Simulation summary

At the PBEsol on r2SCAN geometries level, Ga on Ru's site in RuTi (space group Pm-3m) (rich limits set by the pure elements or spontaneous vacancies, ignoring other compounds) (remark: not checked against measurements) shows a solution energy of Ga under Ru-rich conditions, relative to bulk Ga of 0.89 eV and a solution energy of Ga under Ti-rich conditions, relative to bulk Ga of -0.62 eV.
According to rev-vdW-DF2, N2 adsorbed on the Ir(111) surface precovered with 9.7 × 10^14 O atoms/cm² (surface cell area 1.03 nm²) (remark: this method missed its lab check on clean surfaces; the search may have missed a lower arrangement of the layer) has an E_ads (negative if bound) of -0.13 eV.
According to HISS, near-interfacial nitrogen vacancy in the Si3N4/Si(001) system (2.1 Å from interface 1 on the amorphous Si3N4 side) (remark: one site in one model; a lower state of another sort isn't counted; the same calculation in HSE06 missed its lab check) has a Fermi energy relative to the Si VBM at which charge states +1 and 0 are equally stable of 0.74 eV.
According to PBEsol on HSE06 geometries, Sc on Al's site next to a vacancy of N in wurtzite AlN (space group P63mc) (charge +2, spin 1/2, about Cs symmetry, nucleus: N with 4 Al at 1.84 to 1.93 Å, 3.55 Å from the atom with the most spin, mean of 2 alike) has an isotropic hyperfine parameter A_iso of ¹⁴N of 5.14 MHz, an axial part b of the ¹⁴N hyperfine interaction (A∥ = a_iso + 2b) of 1.03 MHz, a ¹⁴N nuclear quadrupole coupling constant of 0.59 MHz and a net unpaired spin inside the atomic Voronoi polyhedron of 0.022 electrons.
According to r2SCAN with half a core hole, an O atom (neighbours Zn at 2.02 Å (which has 4 O), Ga at 2.07 Å (5 O), Zn at 2.10 Å (4 O), In at 2.21 Å (5 O); 3.83 Å from the defect) at an O vacancy (charge +2; the missing O was bonded to 4 Zn; nearest metals Zn at 2.0 Å, Zn at 2.1 Å, Zn at 2.1 Å, Zn at 2.3 Å and Ga at 3.3 Å) in In-Ga-Zn oxide (amorphous, 5:1:6 metal atomic ratio) (convolved with a 1 eV broadening function, energies calibrated on the observed peak of ZnO) (remark: such values missed their lab check; a learned potential made the glass) has an onset energy of the oxygen K-edge NEXAFS spectrum at the 0.25 Mb level of 530.93 eV, an absorption-weighted mean photon energy ⟨E⟩ at the O K edge from 528 to 548 eV of 538.57 eV, a X-ray absorption peak energy Ep (O K edge, 1st of 4 peaks) of 531.9 eV, an O K-edge XAS peak position (peak 2 of 4) of 534.2 eV, an energy of the 3rd of 4 absorption maxima at the oxygen K edge of 535.6 eV and an energy position of peak 4 of 4 in the O K-edge X-ray absorption near-edge structure of 541.0 eV.
According to rev-vdW-DF2, the reaction C6H6* → cyclo[CCHCHCHCHCH]* + H* on Si-terminated Mo3Si(110) precovered with 17.7 Si per nm² (surface cell area 1.35 nm²) (remark: this method missed its lab check on clean surfaces' barriers; the search may have missed a lower arrangement of the layer) has an activation energy (Ea) relative to the adsorbed reactant state of 1.09 eV, an energy of the activated complex relative to the reactant in the gas phase of 0.46 eV and an ETS(covered) − ETS(clean), both relative to the gas phase of -0.03 eV.
According to hybrid DFT (HSE06), a C_B center in Al7BN8 (space group Cm, no. 8) (alloy with ordered site occupancies) (remark: the host's gap may be too narrow; this method missed its lab check) has a (0/−2) level relative to the valence band maximum of 3.86 eV and a (0/−2) level's depth below the conduction band minimum of 1.18 eV.
According to DFT (r2SCAN), an O atom (bonded to 3 In and 1 Zn; 1.92 Å from the defect) at interstitial H (charge +1; as a hydroxyl; nearest metals Zn at 2.3 Å, In at 2.5 Å, In at 2.5 Å, In at 2.7 Å and In at 2.8 Å) in indium zinc oxide (amorphous, 1 In per 3 Zn) (remark: such values missed their lab check; a learned potential made the glass) has a C_Q(¹⁷O) of 3.61 MHz and an asymmetry parameter of the nuclear quadrupole interaction of 0.40.
At the optB86b-vdW on r2SCAN geometries level, V on Ta's site in TaN (space group P-6m2) (rich limits set by the pure elements or spontaneous vacancies, ignoring other compounds) (remark: not checked against measurements) shows a solution energy of V under Ta-rich conditions, relative to bulk V of 0.23 eV and a solution energy of V under N-rich conditions, relative to bulk V of -2.44 eV.
According to DD-PBE0 on HSE06 geometries, the v_Ge–v_O center in α-quartz germanium oxide (space group P3121, no. 152) (charge +1, spin 1/2, about C1 symmetry, nucleus: O with 1 O at 1.45 Å and 1 Ge at 1.81 Å, part of the defect, 2.82 Å from the atom with the most spin) has a ¹⁷O Fermi contact term of -6.73 MHz, a ¹⁷O dipolar hyperfine coupling T (A∥ = a_iso + 2T) of -2.18 MHz, a CQ(¹⁷O) of -18.5 MHz and a net unpaired spin inside the atomic Voronoi polyhedron of 0.011 electrons.
According to DFT (r2SCAN), a complex of one oxygen vacancy and 2 hydrogen atoms near the interface of Al2SiO5 on GaN(0001) (interface 1 between GaN (Ga face, (0001)) and amorphous Al2SiO5, 0.8 Å into the Al2SiO5) (remark: one site in one model; not checked against measurements) has a binding energy (positive if bound) relative to 2 separate atoms of interstitial H 2.8 Å into the amorphous Al2SiO5 (Fermi level at the CBM of GaN) of 0.39 eV.
At the HSE06 (relaxed in HSE06) level, a substitutional nitrogen impurity (N_O) in amorphous In-Ga-Zn-O of composition In:Ga:Zn = 2:2:1 (site: O, original coordination: 2 Ga (1.85, 1.86 Å) + 1 In (2.25 Å), Fermi level: CBM, reference states: ½N2 and ½O2) (remark: a learned potential made the glass; not checked against measurements, and a related check on crystals missed; one site in one model) shows a ΔEf (charge +1) of 5.22 eV.
According to HSE06//r2SCAN+rVV10, hydroxylated rutile SnO2(110) with 4.7 terminal and 4.7 bridging OH per nm², 4.7 OH per nm² of which were then replaced by Br (1.29 nm² surface cell) (remark: sensitive to the slab's thickness) has a VBM of the upper half of the slab vs. vacuum of -6.39 eV and a LUMO energy of the top half of the slab with respect to the vacuum level of -5.60 eV.
According to optB88-vdW//rev-vdW-DF2, F transfer from adsorbed SiF3I to the Ni/Si-terminated NiSi(010) surface (unit cell with b < a < c) to give SiF2I* and F* (remark: not checked against measurements) has a ΔEr (each adsorbed species calculated separately) of -0.99 eV.
At the DFT-PBEsol level, the band of the symmetric Mo-O stretch of O bonded to Hf and Mo (mixed with the bend of OH bonded to two Hf; 2 modes per cell) at the reacting site after the step O-H* + MoO2Cl2 → O-MoO2Cl* + HCl on amorphous HfO2 with a surface OH density of 6.7 nm⁻² (cell area 1.2 nm²) (remark: such values missed their lab check in r2SCAN+rVV10; one small patch, and a learned potential made the glass; the product may have lower forms) shows a harmonic freq. (intensity-weighted avg.) of 870 cm-1.
According to r2SCAN+rVV10, polar orthorhombic (Pca21) ZrO2 with Ca on 6.25% of the cation sites and compensating vacancies on 3.12% of the O sites (coherent with the (001) plane of the polar phase at +2% biaxial strain, in its own most stable orientation, one SQS supercell (Zr30Ca2O62)) (remark: not checked against measurements; the polar phase is strongly distorted) has an energy relative to the polar orthorhombic Pca2_1 film of -17.6 meV per formula unit.
At the transition-state theory with Eckart tunneling on ωB97M-V//ωB97X-D3(BJ) level, the gas-phase protolysis Ti(N(CH3)2)2Cl2 + N2H4 → Ti(N(CH3)2)(NH2NH)Cl2 + HN(CH3)2 (remark: this method missed its lab check on rates) shows a common logarithm of the limiting high-pressure reaction probability per collision at 100 °C of -9.8, a common logarithm of the limiting high-pressure reaction probability per collision at 200 °C of -9.2, a common logarithm of the limiting high-pressure reaction probability per collision at 300 °C of -8.7 and a common logarithm of the limiting high-pressure reaction probability per collision at 400 °C of -8.3.
According to ωB97X-D3(BJ), the reaction of ScBr3 with Si2Cl6 to form Sc(SiCl3)Br2 and SiBrCl3 in the gas phase (remark: an atom bridges the metal and another atom in the product) has a 298 K reaction entropy at 1 bar of 18.8 J/(mol K) and a zero-point energy correction to the reaction enthalpy of -1.2 kJ mol⁻¹.
According to LAK on r2SCAN geometries, an O atom (bonded to 1 In and 2 Ga; to 1 In and 1 Ga without the defect; 2.52 Å from the defect) at an O vacancy holding one H (charge -1; as H on metal; the missing O was bonded to 4 Ga; nearest metals Ga at 1.4 Å, Ga at 1.8 Å, Ga at 2.3 Å, Ga at 2.5 Å and Ga at 3.3 Å) in indium gallium oxide (amorphous, 1 In per 5 Ga) (remark: such values missed their lab check; a learned potential made the glass; it may ionize in a larger cell; metals trap two of the electrons, and in HSE06 such forms are almost never as stable as charge +1) has a C_Q(¹⁷O) of 5.94 MHz.
At the DFT (r2SCAN) level, an Ar_i center in yttrium aluminum garnet (Y3Al5O12) shows a shortest Ar–O bond length, q = 0 of 2.32 Å.
According to transition-state theory on rev-vdW-DF2//r2SCAN+rVV10, the reaction As (adatom) + P (top layer) → As (top layer) + P (adatom) (an adatom's exchange into the top layer) on clean GaP(110) surface (1.25 nm² surface cell) (remark: not checked against measurements) has a log₁₀ of the first-order rate constant for barrier crossing at 400 °C, in s⁻¹ of 6.2, a log₁₀ of the first-order rate constant for barrier crossing at 550 °C, in s⁻¹ of 7.4 and a log₁₀ of the first-order rate constant for barrier crossing at 700 °C, in s⁻¹ of 8.2.
At the rev-vdW-DF2 level, an ordered monolayer of the alkyne C14H26 (R-C≡CH → RCC* + ½ H2, R = dodecyl) on pristine (111) facet of Ag (4.63 molecules/nm², 1 per cell) (remark: this kind of calculation missed its lab check) shows a molecular layer thickness, taken as the vertical distance from the uncoated surface's top atom to the layer's top atom, H not counted of 14.4 Å.
According to HSE06 on r2SCAN geometries, an O atom (bonded to 2 In and 2 Zn; 3.00 Å from the defect) at an O vacancy with one H 2.3 Å away (charge -1; as H on metal; the missing O was bonded to 1 In and 3 Zn; the metals nearest to the vacant site are In at 1.9 Å, Zn at 2.0 Å, Zn at 2.2 Å, Zn at 2.2 Å and In at 3.0 Å) in indium zinc oxide (amorphous, 1 In per 1 Zn) (remark: such values missed their lab check; a learned potential made the glass; it may ionize in a larger cell; metals trap two of the electrons, and in HSE06 such forms are almost never as stable as charge +1; the sign means little, as η is near 1) has a C_Q(¹⁷O) of -1.76 MHz.
According to r2SCAN ΔSCF on r2SCAN+rVV10 geometries, a surface Ti atom (bonded to 5 N, and to Cl of the adsorbate; level with the adsorbate-free surface's top heavy atom; one of 4 alike) beside intact adsorbed GeCl4 on bare TiN(100) (coverage 0.86 per nm²) (remark: its lab check passed, but had no case like this; partly dissociated, with a bond stretched by over 18%) has a XPS chemical shift of Ti 2p3/2 from the substrate component of 0.28 eV, a ΔBE_initial(Ti 2p3/2) vs. substrate peak of 0.38 eV and a final-state (screening) contribution to the Ti 2p3/2 binding energy shift from the substrate line of -0.10 eV.
At the DFT (r2SCAN) level, an O atom (bonded to 3 In and 1 Zn; 3.38 Å from the defect) at interstitial H (charge -1; as H on metal; nearest metals Zn at 1.6 Å, In at 2.3 Å, In at 2.6 Å, Zn at 3.7 Å and Ga at 3.7 Å) in amorphous In-Ga-Zn oxide (In:Ga:Zn = 3:1:1) (remark: such values missed their lab check; a learned potential made the glass; usually not the lowest form at this charge; includes a lasting rearrangement of the glass) shows a C_Q(¹⁷O) of -2.22 MHz and an asymmetry parameter of the nuclear quadrupole interaction of 0.50.
According to DFT (r2SCAN), an O atom (bonded to 3 In and 1 Zn; 3.40 Å from the defect) at an O vacancy (charge +2; the missing O was bonded to 2 In and 2 Zn; nearest metals Zn at 1.8 Å, Zn at 2.0 Å, In at 2.4 Å, In at 2.4 Å and Ga at 3.1 Å) in In-Ga-Zn oxide (amorphous, 5:1:3 metal atomic ratio) (remark: such values missed their lab check; a learned potential made the glass; includes a lasting rearrangement of the glass) has a C_Q(¹⁷O) of 3.04 MHz and an asymmetry parameter of the nuclear quadrupole interaction of 0.33.
At the r2SCAN-D4//ωB97X-D3(BJ) level, the gas-phase dissociative electron attachment e⁻ + SbCl2(NHtBu) → SbCl2⁻ + NHtBu (remark: not checked against measurements; a ground state's spin is unsure) shows a thermodynamic threshold (T = 0 K) of 0.78 eV.
According to DFT (r2SCAN), an As vacancy near the heterointerface of In0.5Al0.5As grown pseudomorphically on In0.5Ga0.5As(001) (d_int = 2.2 Å in In0.5Al0.5As (interface #1), 1NN shell: 2 Al, 2 In) (remark: one site in one model; the defect moves or rebonds away from this site; includes a wider rearrangement of the stack; not converged with the cell's size; the same calculation in HSE06 missed its lab check) has an effective U for charge state -2 of -0.14 eV.
At the HSE06 on r2SCAN+rVV10 geometries level, an unsupported 8-cation-layer (011) slab cleaved from ferroelectric o-ZrO2 (Pca21) (polar c axis, 1 × (3 O → 2 N) per 38 Å² cell on each surface) (remark: not checked against measurements; the k-mesh can miss a band edge) shows an electron affinity from the bulk CBM at the positive polar surface of 1.53 eV and an EA (bulk band edge, negative polar face) of 2.16 eV.
According to RPBE//rev-vdW-DF2, the reaction RhCl(PF3)2* → RhCl(PF3)* + PF3* on Rh(111) precovered with 23.5 B per nm² (1.57 nm² cell) (remark: the surface itself rearranges; a bond is so stretched that an adsorbate may be little more than its pieces; the layer rearranges into a higher form than its reference, and a lower one may exist; it may split as it lands; the layer has a lower arrangement that the search missed; the barrier may be far too high, as the path may not begin at the reactant's lowest pose; the search may have missed a lower arrangement of the layer) has an activation energy (Ea) relative to the adsorbed reactant state of 0.97 eV.
According to RPBE//rev-vdW-DF2, Al(N(CH3)2)3 adsorbed on a (10-11)-oriented, aluminum-terminated Ni2Al3 substrate (remark: the same calculation in rev-vdW-DF2 missed its lab check) has an E_ads (negative if bound) of -1.57 eV and a ΔE_form (ref. Al(s), CH4(g), NH3(g), H2(g)) of 4.88 eV.
At the PBEsol on HSE06 geometries level, a Pb_Zn center in zinc(II) oxide (ZnO) (charge +1, spin 1/2, about C3v symmetry, nucleus: Zn with 4 O at 1.96 to 2.02 Å, 5.19 Å from the atom with the most spin) (remark: the isotropic part lacks core polarization) shows an a_iso(⁶⁷Zn) of 1.12 MHz and a b(⁶⁷Zn) (hyperfine convention A∥ = a + 2b) of 0.29 MHz.